1. RuAs$_4$ in #14, +2% biaxial strain in the (100) plane: DFT (PBE) energy relative to the unstrained structure 8.399 meV atom⁻¹, mean biaxial stress (tension positive) 3.443 GPa
2. rock-salt rubidium chloride, +1.5% biaxial strain in the (001) plane: PET-MAD-S 1.6 (machine-learned potential) energy relative to the unstrained structure 2.126 meV atom⁻¹, mean biaxial stress (tension positive) 0.593 GPa
3. K4AgAuSbAs in Cm, +1.5% biaxial strain in the (001) plane, other dimensions held: PET-OMAD-S (machine-learned potential) energy relative to the unstrained structure 1.942 meV atom⁻¹, mean biaxial stress (tension positive) 0.650 GPa
4. K$_3$SbTe$_4$ in #161, -2.4% uniaxial strain along [11-20]: MACE-MPA-0 (machine-learned potential) (remark: doubtful) energy relative to the unstrained structure 0.434 meV atom⁻¹, uniaxial normal stress (compression negative) -0.140 GPa